PBEsol gives FePt5Zn4 (P4/mmm, #123) a B0 of 208 GPa.
PBEsol gives V6NiP (P3, #143) a B0 of 220 GPa.
HSE06 gives RhPdP (P4/nmm, #129) (at the lattice parameters of RhPdAs) a B0 of 100 GPa.
PBEsol predicts that Au7Pb (Fm-3m, #225) has a B0 of 142 GPa.
PBEsol gives La3Au2Pb4 (C2/m) a B0 of 52 GPa.
PBEsol predicts that MgZr3Pt2 (P4/mmm, #123) has a B0 of 127 GPa.
PET-OMAD-S (machine-learned potential) predicts that NbW5 (C2/m) has a B0 of 268 GPa.
r2SCAN predicts that Sr2IrPt3In4 (P-4m2, #115) has a B0 of 92 GPa.
HISS gives InTe2 (P-3m1, #164) a B0 of 53 GPa.
PBEsol gives TiCr2Pd9 (P4/mmm, #123) a B0 of 194 GPa.
GFN1-xTB (tight binding) predicts that WRh7 (Fm-3m, #225) has a B0 of 213 GPa.
SevenNet-l3i5 (machine-learned potential) gives Zr2OF5 (I4/mmm) a B0 of 109 GPa.
PET-OMat-S (machine-learned potential) predicts that TaCo4Si5 (P4/mmm, #123) has a B0 of 198 GPa.
MACE-MPA-0+D3(BJ) (machine-learned potential) gives YAu3O6 (C2/m, #12) a B0 of 109 GPa.
LDA predicts that NOBr (nitrosyl bromide) (Pnma, #62) has a B0 of 25 GPa.
SevenNet-l3i5 (machine-learned potential) gives ScGaF6 (R-3) a B0 of 22 GPa.
r2SCAN predicts that ScIn3N4 (P-43m) has a B0 of 142 GPa.
PET-OMat-S (machine-learned potential) gives Ti2Ge (I4/mcm, #140) a B0 of 129 GPa.
r2SCAN predicts that MgAu2CoC (P4/mmm) has a B0 of 133 GPa.
PET-OMat-S (machine-learned potential) predicts that UFe5Si3 (P4/mmm, #123) has a B0 of 181 GPa.
PBEsol predicts that CaZnGe (P63/mmc, #194) has a B0 of 55 GPa.
PET-OMat-S (machine-learned potential) predicts that CoPt2In3 (P-3m1) (remark: doubtful: the cell is unstable against strain in DFT) has a B0 of 112 GPa.
PBEsol predicts that Li2SiSeO6 (R3, #146) (at the lattice parameters of Li2SiTeO6) has a B0 of 67 GPa.
PBEsol gives CsLaS2 (P63/mmc, #194) a B0 of 40 GPa.